* ZrGeSi4N8 in R3m, #160, +1% (11-20) biaxial strain: PBE calculated band gap 1.29 eV